the reaction Ru(CH3)Cp(CO)2* + O* → Ru(CH3)(CO)2* + cyclo[CH(O)CHCHCHCH]* on Ru(0001) / harmonic transition-state theory on r2SCAN+rVV10//rev-vdW-DF2 (remark: the same calculation in rev-vdW-DF2 missed its lab check on barriers; a ligand is bound by another atom than usual; only an estimate, as no saddle converged) / log10 of the backward rate constant in s⁻¹ (300 °C, per site at unit coverages) 0.6